Simulation summary

ordered W$_{0.5}$Mo$_{0.5}$Se$_{2}$ (P$\bar{6}$m2) was studied in GFN1-xTB (tight binding) (remark: without LO-TO splitting), where its highest phonon wavenumber at q = 0 (without LO–TO splitting) equals 305 cm-1.

NiBi4 (P4/nbm) was studied in GGA-PBE, where its DOS(E$_{F}$) equals 0.508 states/eV per atom.

ordered Cs$_{0.5}$Rb$_{1.5}$HBr (I4/mmm) was studied in DFT-LDA, where its m$_{h}$* (harmonic average over directions) equals 1.118 m₀, its Hill shear modulus equals 8.72 GPa, its Young's modulus (Voigt–Reuss–Hill average) equals 22.41 GPa, its elastic tensor component C$_{11}$ equals 41.76 GPa and its elastic tensor component C$_{12}$ equals 4.90 GPa.

Ti4Si3Ge (P2/m) was studied in rSCAN (remark: doubtful: it includes the strain energy of another functional's geometry), where its formation enthalpy equals -0.52 eV atom⁻¹.

ordered PtGe$_{0.5}$Si$_{0.5}$ (P2$_{1}$/m) was studied in GGA-PBEsol, where its formation enthalpy equals -0.63 eV atom⁻¹.

Al$_{2}$BiP (R3m) was studied in GGA-PBEsol, where its crystal density equals 4.755 g/cm3, its ⟨d$_{NN}$⟩ equals 2.469 Å, its a equals 4.157 Å, its c lattice constant equals 20.58 Å and its Bi-site bond length averaged over the 4 nearest neighbours equals 2.666 Å.

Within GGA-PBEsol, ordered Ba$_{0.5}$Sr$_{0.5}$F$_{2}$ (P4/mmm) (remark: doubtful) is found to have a m$_{h}$* (harmonic average over directions) of 3.040 m₀.

Within PBE+D3(BJ), WMoS2Te2 (P3m1) (-0.75% biaxial strain in the (0001) plane) is found to have a cell volume per atom of 20.4 Å3/atom.

Hf3ZrO8 (P-4m2) (+1.6% biaxial strain in the (100) plane, other dimensions held) was studied in AM05, where its effective mass of electrons equals 0.97 m₀.

Within GGA-PBE, ZrTaN2 (P-3m1) is found to have a D(E) averaged from about 0.2 eV below to about 0.2 eV above E$_{F}$ of 0.423 states/eV per atom and a mean Fermi velocity ⟨v$_{F}$⟩ of 4.944 10⁵ m/s.

Within GGA-PBEsol, a nanosheet of AlCoP$_{2}$S$_{6}$ is found to have a total magnetic moment per atom of 0.20 μ_B/atom.

Within PBE+U, EuAl2GeSn (Pnma) is found to have a largest single-site spin moment (m$_{max}$) of 6.750 μ_B.

MgSn4S3Se2 (Cm) was studied in SevenNet-0 (machine-learned potential), where its Hill shear modulus equals 18.46 GPa, its Young's modulus (Voigt–Reuss–Hill average) equals 48.66 GPa, its Voigt-Reuss-Hill Poisson ratio ν$_{VRH}$ equals 0.318, its longitudinal wave speed c$_{L}$ in a polycrystal equals 3.723 km/s, its S-wave velocity of the polycrystalline material equals 1.923 km/s and its Debye characteristic temperature from elastic data equals 219.0 K.

O$_{6}$PbSrTi$_{2}$ (P4/mmm) (+0.75% biaxial strain in the (001) plane) was studied in GGA-PBE (remark: doubtful: the result may have an error that comes from the set-up or the analysis), where its effective mass of electrons equals 0.66 m₀.

Within rev-vdW-DF2, PbS$_{2}$Zn (P$\bar{6}$m2) is found to have a formation enthalpy of -0.51 eV atom⁻¹.

Within MACE-MPA-0 (machine-learned potential), spinel CuFeRh$_{4}$S$_{8}$ (F$\bar{4}$3m) is found to have a formation enthalpy of -0.43 eV atom⁻¹.

LaRhGe3 (I4mm) (+2.4% biaxial strain in the (110) plane) was studied in r²SCAN, where its cell volume per atom equals 20.4 Å3/atom.

Within DFT-LDA, B1 PbSe is found to have a Voigt-Reuss-Hill Poisson ratio ν$_{VRH}$ of 0.266, a longitudinal wave speed c$_{L}$ in a polycrystal of 3.510 km/s, a S-wave velocity of the polycrystalline material of 1.981 km/s and a Debye characteristic temperature from elastic data of 216.2 K. In the lab, it shows a Poisson's ratio of 0.28, a longitudinal speed of sound of 3220 m/s (NaCl type), a transverse speed of sound of 1750 m/s (300 K, ultrasonic pulse-echo) and a Debye temperature of 138 K (200 K, calorimetric).

NbLi (Pmma) was studied in PET-OMAD-S (machine-learned potential), where its cell volume per atom equals 16.9 Å3/atom.

Within SevenNet-0 (machine-learned potential), CdPbTe$_{2}$ (Cm) (remark: doubtful: it includes the strain energy of another functional's geometry) is found to have a formation enthalpy of -0.29 eV atom⁻¹.

HfTi3O8 (Cm) (+2.4% biaxial strain in the (010) plane, other dimensions held) was studied in GFN1-xTB (tight binding), where its calculated E$_{g}$^dir equals 2.035 eV.

Within PET-OMat-S (machine-learned potential), N$_{6}$Nb$_{2}$Ti$_{3}$V (Amm2) (remark: without LO-TO splitting) is found to have a highest phonon wavenumber at q = 0 (without LO–TO splitting) of 688 cm-1.

Within r²SCAN+D3(BJ), Ba2C (R-3m) is found to have a mean Fermi velocity ⟨v$_{F}$⟩ of 1.599 10⁵ m/s.

Within GGA-PBEsol, Al$_{2}$CoNi (P4/mmm) (+1.2% biaxial strain in the (100) plane) (remark: without LO-TO splitting) is found to have a highest phonon wavenumber at q = 0 (without LO–TO splitting) of 375 cm-1.